According to DFT (PBEsol), AuSrBa2 (space group #38) (remark: without LO-TO splitting) has a top zone-centre optical mode of 97 cm^-1.